With r2SCAN on HSE06 geometries, we obtain for N_O–Mg_Hf in HfO2 (space group Pca21) (charge +2, spin 1/2, on the O site with 3 Hf at a mean 2.10 Å, about C1 symmetry, nucleus: Hf with 7 O at 2.08 to 2.28 Å, 3.02 Å from the atom with the most spin) (remark: the electron may be partly the host's own; the isotropic part lacks core polarization) a Hf-177 isotropic HFCC of 34.6 MHz and an axial part (A∥ − A_iso)/2 of the ¹⁷⁷Hf hyperfine tensor of 3.16 MHz.

With DFT (r2SCAN), we obtain for B diffusion along the Σ5 (001) twist grain boundary in bcc W (remark: this method missed its lab check) an excess energy of B on a substitutional site over the most favorable B configuration there of 1.79 eV and an energy of the B interstitial relative to the lowest-energy B configuration there of 0.00 eV.